amorphous AlN, reaction Al-N + HCl → Al-Cl + H-N of one molecule with one Al-N bond, at one 1.85 Å bond picked for a low transition state, with the attacked Al bonded to 4 N, and the leaving N to 4 Al at angles of 88°, 92° and 113° to the bond, in the product / r2SCAN+rVV10 (remark: a learned potential made the glass; other bonds change too; the molecule falls apart with no barrier; the attacked bond doesn't fully break) / internuclear distance r between the attacked aluminum and the leaving nitrogen 1.89 Å / distance of the molecule's chlorine atom from the attacked aluminum atom 2.46 Å / d(Cl_molecule–H_transferred) 3.63 Å / N···H distance (leaving atom to transferred atom) 1.03 Å